Calculations on an N atom (in C4H12N2Zr; bonded to 2 C and Zr; one of 2 alike) of the adsorbed product of the step O-H* + O-Zr(NMe2)3* → (O)2Zr(NMe2)2* + HNMe2 (earlier: Zr(NMe2)4 binds at O-H and loses NMe2 as HNMe2) on am-SiO2 with a surface OH concentration of 4.1 per nm² (at a coverage of 0.69/nm²) with PBEsol ΔSCF on r2SCAN+rVV10 geometries (remark: not checked against measurements; one small patch, and a learned potential made the glass; the surface is metastable, as it has a lower form; the product may have lower forms) yield a N 1s XPS chemical shift referenced to nitrogen bonded to 2 C and Zr in gaseous tetrakis(dimethylamido)zirconium(IV) of 0.58 eV. Calculations on CHCCH(ads) → CHC(ads) + CH(ads) on Mo(110) with harmonic transition-state theory on r2SCAN+rVV10//rev-vdW-DF2 (remark: the same calculation in rev-vdW-DF2 missed its lab check on barriers) yield a log10 k_fwd (s⁻¹) at 200 °C of 8.0, a log10 k_fwd (s⁻¹) at 300 °C of 8.9, a log10 k_fwd (s⁻¹) at 400 °C of 9.6 and a log10 kb (s⁻¹ per site, unit coverages) at 300 °C of 0.4.